When the reaction PH2C(CH3)3(g) → PHC(CH3)3* + H* (dissociative adsorption; PHC(CH3)3 goes to the In atom and H to the As atom) at a threefold atom at the trench's edge and the dimer atom that it bears (bare In and bare As) on clean InAs(001) β2(2×4) (2.96 nm² surface cell) is calculated with r²SCAN+rVV10, the P-In distance at the transition state (a bond that the reaction forms) is 2.55 Å, the H-As distance at the transition state (a bond that the reaction forms) is 1.78 Å, the P-H distance at the transition state (a bond that the reaction breaks) is 1.79 Å and the lower bound on the transition state's imaginary frequency is 707 cm-1.